| compound | space group | method | mean atomic volume [Å3/atom] |
|---|---|---|---|
| IrRu4 | R-3m | PBEsol | 14 |
| AlBaSiH | P3m1 | PET-MAD-S 1.6 (machine-learned potential) | 21 |
| NbMg2As3 | Cmc21 | PET-MAD-S 1.6+D3(BJ) (machine-learned potential) | 24 |
| V2HfO6 | C2/m | HSE06 | 14 |
| Ga3InN3As | Cm | PBEsol | 15 |
| CuPd2 | I4/mmm | PBEsol | 14 |
| SnSc2N | R-3m | r2SCAN | 17 |
| Rh3Ir | Pmmm | SevenNet-0 (machine-learned potential) | 14 |